DFT results

- CdS (P63mc, No. 186): WC calculated band gap 1.01 eV; vs measured: CdS (phase not stated): band gap = 2.4 eV (bulk macrocrystals)